Computed values

compound; space group; system; theory; remark; result
Co2PtNi2; R-3m; -; DFT-r2SCAN; -; "DOS within ~0.2 eV of EF 1.038 states/eV per atom; spin polarisation in the vicinity of the Fermi level -73.41 %; maximum spin magnetic moment on a single atom 2.044 μB"
TiNb; -; (110)-oriented slab, thickness ≈ 14 Å, Fe substituted for the outermost Nb; DFT-r2SCAN; doubtful; "DOS within ~0.2 eV of EF 1.427 states/eV per atom; spin polarisation in the vicinity of the Fermi level -11.07 %; maximum spin magnetic moment on a single atom 2.387 μB"
BaCu2Ga5; Immm; -; r2SCAN+SOC; -; DOS within ~0.2 eV of EF 0.310 states/eV per atom
MgSc4Ag; -; (101)-oriented slab, thickness ≈ 13 Å, Zr substituted for the outermost Sc; DFT-r2SCAN; -; DOS within ~0.2 eV of EF 1.219 states/eV per atom
Ti4C3Bi; R-3m; (11-20) surface, 7.9 Å film; DFT-r2SCAN; -; DOS within ~0.2 eV of EF 0.595 states/eV per atom
selenium (Se); -; (001)-oriented slab, thickness ≈ 11 Å, Te substituted for the outermost Se; HSE06+D3(BJ); doubtful: the cells may differ in a second way, such as a distortion that only some of them made, so their differences needn't come from the stated change; DOS within ~0.2 eV of EF 0.262 states/eV per atom
SrInSn4; Immm; (010) surface, 7.0 Å film; DFT-PBEsol; -; DOS within ~0.2 eV of EF 0.438 states/eV per atom
Ca2Mg6Y; P6/mmm; -; r2SCAN+SOC; doubtful; DOS within ~0.2 eV of EF 0.753 states/eV per atom
La3AlO; Cmcm; (100) facet, 3.8 Å thick film; DFT-HSE06; -; DOS within ~0.2 eV of EF 0.863 states/eV per atom
Hf2IrPd; C2/m; (001) facet, 19.9 Å thick film; DFT-r2SCAN; -; DOS within ~0.2 eV of EF 0.634 states/eV per atom
Hf3NiGe2; Pnma; (100) surface, 5.3 Å film; DFT-PBEsol; -; DOS within ~0.2 eV of EF 0.863 states/eV per atom
TaNb2; I4/mmm; -; DFT (LDA); -; "DOS within ~0.2 eV of EF 1.493 states/eV per atom; mean Fermi velocity ⟨vF⟩ 4.589 10⁵ m/s"
LaPd2Sn2; C2/m; (010) facet, 6.8 Å thick film; r2SCAN+SOC; -; DOS within ~0.2 eV of EF 0.649 states/eV per atom
RuCoNi; Pmm2; -; vdW-DF-cx; -; "DOS within ~0.2 eV of EF 1.305 states/eV per atom; spin polarisation in the vicinity of the Fermi level -26.52 %; maximum spin magnetic moment on a single atom 1.531 μB"
Nb2WCN2; P-6m2; (11-20) facet, 5.9 Å thick film; r2SCAN+SOC; -; DOS within ~0.2 eV of EF 0.492 states/eV per atom
LaCoSb2; P4/nmm; (101) surface, 8.0 Å film; DFT-HSE06; -; "DOS within ~0.2 eV of EF 0.241 states/eV per atom; spin polarisation in the vicinity of the Fermi level -2.95 %; maximum spin magnetic moment on a single atom 1.915 μB"
ZrPd2Cu; I4/mmm; -; BEEF-vdW; -; "DOS within ~0.2 eV of EF 0.408 states/eV per atom; mean Fermi velocity ⟨vF⟩ 5.057 10⁵ m/s"
SrPdZnGe2; I-4m2; (100) surface, 4.3 Å film; DFT-PBEsol; -; DOS within ~0.2 eV of EF 0.540 states/eV per atom
SrPt2InSb; P21/m; -; r2SCAN+SOC; -; DOS within ~0.2 eV of EF 0.497 states/eV per atom
Mo2AlC; R3m; -; DFT-PBEsol; -; "DOS within ~0.2 eV of EF 0.532 states/eV per atom; mean Fermi velocity ⟨vF⟩ 4.384 10⁵ m/s; arithmetic mean of the Voigt and Reuss shear moduli 126.0 GPa; Hill-averaged Young's modulus 314.0 GPa; C11 357.0 GPa; C12 96.49 GPa"
HfZr2Co3; P-3m1; (10-10) facet, 3.8 Å thick film; DFT-PBEsol; -; "DOS within ~0.2 eV of EF 0.902 states/eV per atom; maximum spin magnetic moment on a single atom 0.000 μB"
MnAlSi; P4/nmm; -; optB86b-vdW+SOC; -; "DOS within ~0.2 eV of EF 0.549 states/eV per atom; maximum spin magnetic moment on a single atom 1.571 μB; largest orbital moment magnitude on any atom 0.018 μB"
Ti3Bi; I4/mcm; (100) facet, 10.7 Å thick film; BEEF-vdW; -; DOS within ~0.2 eV of EF 1.326 states/eV per atom
CaNiCN; P4/nmm; (100) surface, 8.6 Å film; DFT-r2SCAN; -; DOS within ~0.2 eV of EF 0.422 states/eV per atom
BaIr8P4; I4/m; (110) facet, 7.3 Å thick film; DFT-PBEsol; -; DOS within ~0.2 eV of EF 0.426 states/eV per atom
Y6PdBi2; P-62m; (10-10) surface, 14.5 Å film; DFT-r2SCAN; -; DOS within ~0.2 eV of EF 1.130 states/eV per atom
ordered InTe0.4Se0.4S0.2; R3m; (11-20) facet, 4.2 Å thick film; DFT-r2SCAN; -; DOS within ~0.2 eV of EF 0.129 states/eV per atom
Pt4Cu3Sn; I4/mmm; (100) surface, 10.0 Å film; DFT-r2SCAN; doubtful; DOS within ~0.2 eV of EF 0.480 states/eV per atom
ZrAg2In; P4mm; (110) facet, 4.5 Å thick film; DFT-PBEsol; -; DOS within ~0.2 eV of EF 0.906 states/eV per atom
Sr2LaRh; R3m; -; DFT-r2SCAN; -; "DOS within ~0.2 eV of EF 0.706 states/eV per atom; mean Fermi velocity ⟨vF⟩ 2.734 10⁵ m/s"
Hf2Co2Zn; Immm; -; DFT-HSE06; -; DOS within ~0.2 eV of EF 0.553 states/eV per atom
Pd3PtGe2; C2/c; (001) facet, 7.6 Å thick film; BLYP; -; DOS within ~0.2 eV of EF 0.369 states/eV per atom